With DFT-PBE, we obtain for monoclinic La$_{2}$CdSnO$_{6}$ in P2$_{1}$/c, #14 a calculated band gap of 1.37 eV.
Calculations on low cristobalite (SiO$_{2}$) with GLLB-SC yield a calculated band gap of 9.74 eV. Experiment gives SiO2 (phase not stated) a band gap of 9.0 eV (300 K).
With mBJ, we obtain for tetragonal ordered Sn$_{0.5}$Si$_{0.5}$O$_{2}$ in I4$_{1}$md, #109 a calculated band gap of 4.14 eV.
Calculations on trigonal Cd$_{2}$HgS$_{2}$Se in P3m1, #156 with RPBE yield a calculated band gap of 0.45 eV.
Calculations on the (110) face of cubic HfFeSe in F$\bar{4}$3m, #216 (d$_{slab}$ = 4.1 Å) with DFT-PBEsol (remark: doubtful: the gap is so narrow that the bands may be crossed or inverted) yield a calculated band gap of 0.06 eV.
With PBE+rVV10L, we obtain for the (010) surface of Nb2AsP in Imm2 (6.9 Å film) a calculated band gap of 0.00 eV.
Calculations on monoclinic ordered Al$_{0.5}$Ga$_{0.5}$As in Cm, #8 with HSE06@PBE yield a calculated band gap of 1.89 eV.
Calculations on the (11$\bar{2}$0) face of trigonal InGaAlAs$_{3}$ in P3m1, #156 (d$_{slab}$ = 8.3 Å) with DFT (LDA) yield a calculated band gap of 1.12 eV.
With r²SCAN+D3(BJ), we obtain for a sheet of GaAlTe2 in P3m1 (2 layers) a calculated band gap of 1.71 eV.
Calculations on rhombohedral ordered In$_{0.2}$Ga$_{0.4}$Al$_{0.4}$Sb in R3m, #160 with DFT-r2SCAN yield a calculated band gap of 0.40 eV.
With PW91, we obtain for ZnSiBi2 in I-42d a calculated band gap of 0.00 eV.
With HSE06@PBE, we obtain for the (110) surface of zinc-blende CdS in F-43m (10.5 Å film) a calculated band gap of 2.37 eV. As measured, bulk CdS (sphalerite, F-43m) has a band gap of 2.4 eV.
With HSE06+D3(BJ)-ATM, we obtain for the (111) face of cuprite-type Ag$_{2}$O (d$_{slab}$ = 5.4 Å) a calculated band gap of 1.67 eV. As measured, bulk Ag2O (Pn-3m) has a band gap of 1.35 eV (approximate).
With PBE+D3(BJ), we obtain for a sheet of ZrNBr in R-3m (2 layers) a calculated band gap of 1.56 eV.
Calculations on the (110) face of tetragonal LaLuN$_{2}$ in P4/mmm, #123 (d$_{slab}$ = 5.0 Å) with DFT-PBEsol (remark: doubtful: the gap is so narrow that the bands may be crossed or inverted) yield a calculated band gap of 0.07 eV.
Calculations on rhombohedral AsI$_{3}$ in R$\bar{3}$, #148 with PBE0 yield a calculated band gap of 3.37 eV. When it is measured, the band gap is 2.08 eV (293 K, indirect, optical absorption).
Calculations on a slab model of the (10$\bar{1}$0) surface of NiZnSn$_{2}$ (thickness of about 7 Å, with substitution of the outermost Sn by Al) with DFT-PBEsol yield a calculated band gap of 0.00 eV.
With HSE06@PBE, we obtain for SnGeSb4Te8 in P2/m (remark: doubtful: the step to a band edge, which was taken from another method's bands, may not hold here) a calculated band gap of 0.42 eV.
Calculations on the (001) face of tetragonal BaO$_{2}$ in I4/mmm, #139 (d$_{slab}$ = 6.9 Å) with HSE06@PBE yield a calculated band gap of 4.17 eV.
Calculations on a nanosheet of monoclinic ordered H$_{2}$Cd$_{0.5}$Zn$_{0.5}$O$_{2}$ in P2/m, #10 (N = 2 layers) with DFT (LDA) yield a calculated band gap of 2.04 eV.
With DFT-HSE06, we obtain for the (11$\bar{2}$0) face of rhombohedral ordered Mg$_{0.5}$Cd$_{0.5}$Se in R3m, #160 (d$_{slab}$ = 8.5 Å) a calculated band gap of 2.95 eV.
Calculations on a nanosheet of rhombohedral ZnGeBr$_{6}$ in R3, #146 (1-layer slab) with PBE+D3(BJ) yield a calculated band gap of 1.46 eV.
Calculations on HfSnSi2O8 in P-1 with HSE06@PBE yield a calculated band gap of 4.41 eV.
With DFT-PBEsol, we obtain for the (010) surface of SnGeTe2 in Cm (4.3 Å film) a calculated band gap of 0.46 eV.